Compound & Symmetry & Case & Method & Result \\
\hline
AgMg$_{4}$SrZn$_{2}$ & R$\bar{3}$m & Au incorporated on the Ag sublattice (AuAg), 1 in 4 & MS-B86bl & density of states within about 0.4 eV of the Fermi level 0.412 states/eV per atom \\
AgHfInS$_{3}$ & Cmcm & (010) surface, 22.5 Å film & HSE06 hybrid DFT & theoretical smallest direct gap 1.046 eV \\